First-principles data

1. low quartz (silica), (0001) surface plane, slab thickness = 7.3 Å: DFT-PBE (remark: doubtful: it includes the strain energy of another functional's geometry) surface energy 2.22 J/m2 [expt.: SiO2 (quartz, P3121): mean surface energy = 0.78 J/m² (powder)]
2. B2 nickel monoaluminide (Pm3̄m, No. 221), (110) surface plane, slab thickness = 12.2 Å: DFT-PBE (remark: doubtful: it includes the strain energy of another functional's geometry) surface energy 1.55 J/m2
3. Ti₂CSi (Pmc2₁, No. 26), (010) surface plane, slab thickness = 9.4 Å: DFT-PBEsol surface energy 2.38 J/m2
4. SrIn₂SbP (P6₃mc, No. 186), (112̄0) surface plane, slab thickness = 4.4 Å: DFT-PBEsol (remark: doubtful: it includes the strain energy of another functional's geometry) surface energy 0.52 J/m2
5. Rb₂S₃ (rubidium trisulfide) (Cmc2₁, No. 36), (100) surface plane, slab thickness = 7.4 Å: DFT-PBE (remark: doubtful: it includes the strain energy of another functional's geometry) surface energy 0.27 J/m2
6. Rh (Fm-3m), (001) surface, 17.2 Å film: WC (remark: doubtful: it includes the strain energy of another functional's geometry) surface energy 2.78 J/m2
7. CeNi₂Ge₂ (I4/mmm, No. 139), (100) surface plane, slab thickness = 4.1 Å: DFT (r2SCAN) (remark: doubtful: it includes the strain energy of another functional's geometry) surface energy 1.48 J/m2
8. anatase hafnium oxide, (100) surface plane, slab thickness = 6.0 Å: CHGNet 0.3.0 (machine-learned potential) surface energy 0.86 J/m2
9. Ta2NbCo9 (P-3m1), (0001) surface, 18.9 Å film: PET-OMat-S (machine-learned potential) surface energy 2.41 J/m2
10. ThCu₂Si₂ (P4/nmm, No. 129), (100) surface plane, slab thickness = 8.2 Å: DFT-PBEsol surface energy 1.65 J/m2
11. RuGe (Pm-3m), (110) surface, 8.5 Å film: DFT-PBEsol surface energy 1.55 J/m2
12. Fe₅CoNi₄ (P2/m, No. 10), (110) surface plane, slab thickness = 6.4 Å: DFT-PBEsol surface energy 2.87 J/m2
13. FeSe2 (Pa-3), (001) surface, 11.4 Å film: PET-OMat-S (machine-learned potential) surface energy 0.78 J/m2
14. CoCu (Pmmn, No. 59), (001) surface plane, slab thickness = 15.0 Å: DFT-PBEsol surface energy 2.15 J/m2
15. KF (Fm-3m), (001) surface, 5.3 Å film: DFT-PBE (remark: doubtful: it includes the strain energy of another functional's geometry) surface energy 0.15 J/m2
16. Ni₂H (R3̄m, No. 166), (112̄0) surface plane, slab thickness = 3.8 Å: DFT-PBE surface energy 1.94 J/m2